DFT results

YNi2Sn in Pmma by DFT (r2SCAN) -> unscreened free-electron (Drude) plasma energy 3.90 eV, minimum unscreened ħω_p over polarizations 3.25 eV, lowest-energy plasmon 14.05 eV, plasmonic quality factor −ε_1/ε_2 at 633 nm 0.21, solar energy absorption of an opaque layer 38 %, T_vis of a 10 nm film 28 %
Au2Zn8Sn in C2/m by DFT (r2SCAN) -> unscreened free-electron (Drude) plasma energy 7.78 eV, minimum unscreened ħω_p over polarizations 6.79 eV, lowest-energy plasmon 10.97 eV, plasmonic quality factor −ε_1/ε_2 at 633 nm 2.2, solar energy absorption of an opaque layer 12 %, T_vis of a 10 nm film 17 %
Ca2AuZnSn2 in P-6m2 by DFT (r2SCAN) -> unscreened free-electron (Drude) plasma energy 3.85 eV, minimum unscreened ħω_p over polarizations 3.69 eV, lowest-energy plasmon 12.14 eV, solar energy absorption of an opaque layer 44 %, T_vis of a 10 nm film 20 %, width of the hyperbolic frequency range 0.11 eV
Rh7Bi in Fm-3m by DFT (r2SCAN) -> unscreened free-electron (Drude) plasma energy 5.73 eV, lowest-energy plasmon 22.36 eV, plasmonic quality factor −ε_1/ε_2 at 633 nm 0.58, solar energy absorption of an opaque layer 25 %, T_vis of a 10 nm film 14 %, average interband contribution to Im(ε) in the 800–2500 nm range 77
BaSrHg4 in P6/mmm by DFT (r2SCAN) -> unscreened free-electron (Drude) plasma energy 3.88 eV, minimum unscreened ħω_p over polarizations 3.33 eV, lowest-energy plasmon 6.82 eV, plasmonic quality factor −ε_1/ε_2 at 633 nm 0.56, solar energy absorption of an opaque layer 41 %, T_vis of a 10 nm film 39 %
BaCu2Zn5 in Immm by DFT (r2SCAN) -> unscreened free-electron (Drude) plasma energy 5.52 eV, minimum unscreened ħω_p over polarizations 4.68 eV, lowest-energy plasmon 10.71 eV, plasmonic quality factor −ε_1/ε_2 at 633 nm 1.2, solar energy absorption of an opaque layer 24 %, T_vis of a 10 nm film 29 %
Ag6ZnAl5 in C2/m by DFT (r2SCAN) -> unscreened free-electron (Drude) plasma energy 6.48 eV, minimum unscreened ħω_p over polarizations 6.18 eV, lowest-energy plasmon 12.68 eV, plasmonic quality factor −ε_1/ε_2 at 633 nm 0.37, solar energy absorption of an opaque layer 28 %, T_vis of a 10 nm film 13 %
Nb2Rh3Pd3 in Pmmm by DFT (r2SCAN) -> unscreened free-electron (Drude) plasma energy 3.69 eV, minimum unscreened ħω_p over polarizations 3.38 eV, lowest-energy plasmon 9.20 eV, solar energy absorption of an opaque layer 37 %, T_vis of a 10 nm film 9 %, width of the hyperbolic frequency range 0.00 eV
V2Co9Zn in P4/mmm by DFT (r2SCAN) -> unscreened free-electron (Drude) plasma energy 3.78 eV, minimum unscreened ħω_p over polarizations 2.83 eV, lowest-energy plasmon 12.90 eV, plasmonic quality factor −ε_1/ε_2 at 633 nm 0.23, solar energy absorption of an opaque layer 34 %, T_vis of a 10 nm film 12 %
SrPd4Zn2Al in R-3m by DFT (r2SCAN) -> unscreened free-electron (Drude) plasma energy 5.49 eV, minimum unscreened ħω_p over polarizations 3.98 eV, lowest-energy plasmon 10.76 eV, plasmonic quality factor −ε_1/ε_2 at 633 nm 0.69, solar energy absorption of an opaque layer 32 %, T_vis of a 10 nm film 40 %
cuprous phosphide in P-3m1 by DFT (r2SCAN) -> unscreened free-electron (Drude) plasma energy 3.01 eV, minimum unscreened ħω_p over polarizations 2.53 eV, solar energy absorption of an opaque layer 49 %, T_vis of a 10 nm film 21 %, average interband contribution to Im(ε) in the 800–2500 nm range 16
Pd3Ag2Se2 in C2/m by DFT (r2SCAN) -> unscreened free-electron (Drude) plasma energy 3.14 eV, minimum unscreened ħω_p over polarizations 2.43 eV, lowest-energy plasmon 12.64 eV, plasmonic quality factor −ε_1/ε_2 at 633 nm 0.14, solar energy absorption of an opaque layer 47 %, T_vis of a 10 nm film 37 %
ZrPt5Sb in P4/mmm by DFT (r2SCAN) -> unscreened free-electron (Drude) plasma energy 3.16 eV, minimum unscreened ħω_p over polarizations 3.05 eV, solar energy absorption of an opaque layer 41 %, T_vis of a 10 nm film 10 %, average interband contribution to Im(ε) in the 800–2500 nm range 36
Ti6CuP2 in P-62m by DFT (r2SCAN) -> unscreened free-electron (Drude) plasma energy 3.01 eV, minimum unscreened ħω_p over polarizations 1.95 eV, lowest-energy plasmon 18.22 eV, solar energy absorption of an opaque layer 43 %, T_vis of a 10 nm film 22 %, width of the hyperbolic frequency range 0.00 eV
Ti8C3O3N in R-3m by DFT (r2SCAN) -> unscreened free-electron (Drude) plasma energy 3.30 eV, minimum unscreened ħω_p over polarizations 2.63 eV, lowest-energy plasmon 11.66 eV, plasmonic quality factor −ε_1/ε_2 at 633 nm 0.31, solar energy absorption of an opaque layer 40 %, T_vis of a 10 nm film 33 %
Pd2Au5Al in Pbam by DFT (r2SCAN) -> unscreened free-electron (Drude) plasma energy 5.29 eV, minimum unscreened ħω_p over polarizations 4.81 eV, plasmonic quality factor −ε_1/ε_2 at 633 nm 0.70, solar energy absorption of an opaque layer 31 %, T_vis of a 10 nm film 34 %, width of the hyperbolic frequency range 0.00 eV